{"compound": "HfSnS2", "space_group": "R-3m, rhombohedral", "method": "HSE06", "remark": "without LO-TO splitting", "highest-frequency Γ mode without LO–TO splitting [1/cm]": 351}
{"compound": "pyrite-type ZnO2", "method": "HSE06", "wavenumber of the lowest-lying optical phonon at the Brillouin zone centre (negative if imaginary) [1/cm]": 135.0}
{"compound": "Zr3C2N", "space_group": "I4/mmm, tetragonal", "method": "optB88-vdW", "formation energy [eV/atom]": -1.48}
{"compound": "Ti4PdInC2", "space_group": "P-6m2, hexagonal", "method": "HSE06", "density of states N(E) averaged over approximately EF ± 0.2 eV [states/eV per atom]": 0.515}
{"compound": "RbMgSbI6", "space_group": "P312, trigonal", "method": "GGA-PBEsol", "remark": "doubtful: two programs disagree under PBEsol", "effective mass of electrons [m₀]": 1.20}
{"compound": "Mg2YZn4", "space_group": "I4/mmm, tetragonal", "method": "rVV10", "theoretical bandgap [eV]": 0.00}
{"compound": "Ni3Sn", "space_group": "P6_3/mmc, hexagonal", "system": "-2.4% uniaxial deformation along [1-100]", "method": "LDA", "density of states N(E) averaged over approximately EF ± 0.2 eV [states/eV per atom]": 0.599}
{"compound": "ScGaAlN3", "space_group": "Imm2, orthorhombic", "method": "GGA-PBEsol", "bulk modulus [GPa]": 227}
{"compound": "Na2Ag2SeTe", "space_group": "P-6m2, hexagonal", "method": "r²SCAN", "mean atomic volume [Å³/atom]": 24.2}
{"compound": "Ca2Sn2SiP", "space_group": "P4mm, tetragonal", "system": "fixed Ca2Sn2AsP cell", "method": "r²SCAN", "density of states N(E) averaged over approximately EF ± 0.2 eV [states/eV per atom]": 0.349, "isotropically averaged Drude plasma energy [eV]": 3.541, "in-plane Drude plasma frequency [eV]": 4.019, "Drude ħω_p (c-axis component) [eV]": 2.303, "orientationally averaged ρλ figure of merit [10⁻¹⁶ Ω m²]": 25.38, "bulk resistivity × MFP, basal plane [10⁻¹⁶ Ω m²]": 19.91}
{"compound": "CsNaS", "space_group": "R-3m, rhombohedral", "method": "GGA-PBEsol", "effective mass of electrons [m₀]": 0.32}
{"compound": "Pt2Pd2Co3Ni", "space_group": "C2/m, monoclinic", "method": "r²SCAN", "density [g/cm3]": 13.10, "average distance from each atom to its closest neighbor [angstrom]": 2.641, "lattice parameter along the a axis [angstrom]": 9.092, "lattice parameter b [angstrom]": 5.376, "unit-cell parameter c [angstrom]": 5.380, "β (conventional cell) [deg]": 126.1}
{"compound": "PbInFeF6", "space_group": "P3m1", "method": "PBEsol+DMFT", "maximum dynamically screened moment of a d shell in the paramagnetic state [μ_B]": 4.831, "maximum short-time (τ = 0) d-shell moment [μ_B]": 4.847}
{"compound": "Cs3NbSeTe3", "space_group": "R3m, rhombohedral", "method": "WC", "orientationally averaged effective hole mass (harmonic average) [m₀]": 1.163}
{"compound": "CdY2SiO6", "space_group": "R-3, rhombohedral", "method": "SevenNet-l3i5 (machine-learned potential)", "mean atomic volume [Å³/atom]": 12.2}
{"compound": "HgSiPH", "space_group": "P3m1, trigonal", "method": "r2SCAN+rVV10", "orientationally averaged effective hole mass (harmonic average) [m₀]": 0.515}
{"compound": "TiCu3", "space_group": "P6_3/mmc, hexagonal", "method": "r²SCAN", "ρph(300 K) in the ab plane [uOhm cm]": 40.41, "ρc (phonon-limited, 300 K) [uOhm cm]": 56.46, "EPC constant λ": 0.614, "average distance an electron travels between collisions at 300 K [nm]": 2.409}
{"compound": "CdAgZn", "space_group": "P-6m2", "method": "r²SCAN", "theoretical bandgap [eV]": 0.00}
{"compound": "ordered Zr0.75Hf0.25Si", "space_group": "Pm, monoclinic", "method": "r²SCAN", "mean atomic volume [Å³/atom]": 17.5}
{"compound": "SnPbSi6", "space_group": "P-42m, tetragonal", "system": "fixed SnGeSi6 cell", "method": "HSE03", "theoretical bandgap [eV]": 0.00}
{"compound": "Ti3InN", "space_group": "Cmmm", "method": "MACE-MPA-0 (machine-learned potential)", "bulk modulus [GPa]": 114}
{"compound": "hexagonal CdS", "system": "+0.5% (11-20) biaxial strain", "method": "TASK", "theoretical minimum direct band gap [eV]": 2.627, "expt.": "unstrained CdS (P63mc): band gap 2.4 eV (bulk)"}
{"compound": "ZnSiN2", "space_group": "I-42d", "system": "+2.4% biaxial strain in the (001) plane", "method": "GGA-PBEsol", "zero-frequency electronic refractive index (directional average)": 2.300, "double refraction (ne − no)": -0.044, "expt.": "ZnSiN2 (Pna21): refractive index 2.179 (film, at 676.4 nm, in the basal plane, TE min guided mode, assumed to be n_x)"}
{"compound": "CaZnOS", "space_group": "P3m1, trigonal", "method": "LC-ωPBE", "highest Γ-point phonon frequency of the simulation cell [1/cm]": 560.2}